Calculated properties

Calculations on LiPoO2Br [P21/m] with r2SCAN yield an effective electron mass in the b direction of 0.46 m₀, an effective electron mass at 16° to the a direction of 2.4 m₀ and an electron m* at 16° relative to the a–b plane normal of 5.2 m₀. Calculations on KMgAlCl6 [P-31c] with r²SCAN+rVV10 yield an in-plane electron effective mass m*ab of 0.55 m₀ and an electron effective mass along c of 0.56 m₀. With r²SCAN+rVV10, we obtain for Cs2Mg3Br8 [C2/m] an effective electron mass in the b direction of 0.38 m₀, an electron mass parallel to the a-axis of 0.39 m₀ and an effective mass of electrons along the ab-plane normal of 0.43 m₀. Calculations on RbKOsCl6 [P312] with r²SCAN+rVV10 yield an in-plane electron effective mass m*ab of 18 m₀. Calculations on ordered Mg0.2Cd0.8O [I-4] with r2SCAN yield an in-plane electron effective mass m*ab of 0.17 m₀ and an electron effective mass along c of 0.17 m₀. Calculations on Cs2MgZnAs2 [Ibam] with r²SCAN+rVV10 yield an electron mass parallel to the a-axis of 0.25 m₀, an electron effective mass along c of 0.26 m₀ and an effective electron mass in the b direction of 1.1 m₀. Calculations on CsKHgCl4 [P21/m] with r²SCAN+rVV10 yield an effective electron mass in the b direction of 0.61 m₀, an electron m* at 10° relative to the a–b plane normal of 0.76 m₀ and an effective electron mass at 10° to the a direction of 0.85 m₀. Calculations on Rb2Pu2ZrS6 [C2/m] with r²SCAN+rVV10 yield an effective electron mass in the b direction of 17 m₀ and an electron mass parallel to the a-axis of 35 m₀. Calculations on Tl2IrF6 [P-3m1] with r2SCAN yield an in-plane electron effective mass m*ab of 35 m₀. With r²SCAN+rVV10, we obtain for CsCeCuS3 [Cmcm] an electron mass parallel to the a-axis of 12 m₀ and an electron effective mass along c of 42 m₀. Calculations on CsNaPbCl6 [P312] with r²SCAN+rVV10 yield an in-plane electron effective mass m*ab of 3.1 m₀ and an electron effective mass along c of 2.1 m₀. With r²SCAN+rVV10, we obtain for CsLiCeS3 [P21/m] an effective electron mass in the b direction of 28 m₀. With r²SCAN+rVV10, we obtain for NaInGeS4 [Cmcm] an electron effective mass along c of 0.17 m₀, an effective electron mass in the b direction of 0.45 m₀ and an electron mass parallel to the a-axis of 0.47 m₀. Calculations on Tl3Pu3HfS8 [R-3m] with r²SCAN+rVV10 yield an in-plane electron effective mass m*ab of 5.6 m₀. With r²SCAN+rVV10, we obtain for C20H32Cl2MnN4O12 [P-1] a me* at 5° from b of 1.1 m₀, an effective electron mass at 7° to the a direction of 3.8 m₀ and an electron m* at 6° relative to the a–b plane normal of 5.9 m₀. Calculations on Na2Li2PtO4 [C2/m] with r2SCAN yield an effective electron mass in the b direction of 0.70 m₀, an electron effective mass along c of 0.93 m₀ and an effective electron mass along a* of 9.0 m₀. With r2SCAN, we obtain for BaAlH5 [Pna21] an electron mass parallel to the a-axis of 0.72 m₀, an electron effective mass along c of 0.89 m₀ and an effective electron mass in the b direction of 0.90 m₀. With r2SCAN, we obtain for Li3SbO4 [P2/c] an electron m* at 2° relative to the a–b plane normal of 0.55 m₀, an effective electron mass in the b direction of 0.57 m₀ and an effective electron mass at 2° to the a direction of 0.71 m₀. With r2SCAN, we obtain for SrBe2As2 [P-3m1] an in-plane electron effective mass m*ab of 0.29 m₀ and an electron effective mass along c of 5.7 m₀. Calculations on LuOCl (lutetium oxychloride) [R-3m] with r²SCAN+rVV10 yield an in-plane electron effective mass m*ab of 0.92 m₀ and an electron effective mass along c of 44 m₀. Calculations on BaTiV2O8 [C2/m] with r2SCAN yield an effective electron mass in the b direction of 0.71 m₀, an electron mass in a direction 2° away from the perpendicular to the b–c plane of 1.2 m₀ and an effective electron mass at 2° to the c direction of 6.6 m₀. With r²SCAN+rVV10, we obtain for Cs3SmEr2Se6 [C2/m] an electron mass parallel to the a-axis of 0.43 m₀, an effective electron mass in the b direction of 0.43 m₀ and an effective mass of electrons along the ab-plane normal of 0.56 m₀. With r²SCAN+rVV10, we obtain for C2H12MoN6O4 [P21/m] an effective electron mass in the b direction of 7.9 m₀ and an effective electron mass at 7° to the [101] direction of 23 m₀. With r²SCAN+rVV10, we obtain for brannerite-type MgV2O6 [C2/m] an effective electron mass in the b direction of 1.2 m₀, an electron mass parallel to the a-axis of 4.5 m₀ and an effective mass of electrons along the ab-plane normal of 44 m₀. With r2SCAN, we obtain for CuMg2(PO4)2 [P-1] an effective electron mass at 8° to the [110] direction of 15 m₀ and an effective electron mass at 15° to the [1−10] direction of 31 m₀. With r2SCAN, we obtain for YAgCr2O8 [I-4] an in-plane electron effective mass m*ab of 1.3 m₀ and an electron effective mass along c of 5.4 m₀. Calculations on CaLa2FeO6 [P-1] with r²SCAN+U yield an effective electron mass at 2° to the [1−11] direction of 1.6 m₀, an electron effective mass along [11−1] of 2.1 m₀ and an effective electron mass at 3° to the [1−1−1] direction of 10 m₀. Calculations on CaBi(BO3)2 [R-3] with r2SCAN yield an in-plane electron effective mass m*ab of 1.2 m₀ and an electron effective mass along c of 28 m₀. With r2SCAN, we obtain for YTa3O9 [P1] an effective electron mass in the b direction of 0.51 m₀, an electron mass in a direction 12° away from the perpendicular to the b–c plane of 0.55 m₀ and an effective mass of electrons along the ab-plane normal of 12 m₀. With r2SCAN, we obtain for 21R-silicon carbide an in-plane electron effective mass m*ab of 0.34 m₀ and an electron effective mass along c of 13 m₀. In the lab, SiC (4H, P63mc) shows an electron mass of 0.42 m_e (in the basal plane, axially averaged analysis, ODCR) and an electron mass of 0.33 m_e (along c, M-L direction). With r²SCAN+rVV10, we obtain for Li2AgScBr6 [R3] an in-plane electron effective mass m*ab of 2.2 m₀ and an electron effective mass along c of 2.7 m₀. With r2SCAN, we obtain for Lu2O2Se (lutetium oxyselenide) [P63/mmc] an in-plane electron effective mass m*ab of 0.45 m₀ and an electron effective mass along c of 0.47 m₀.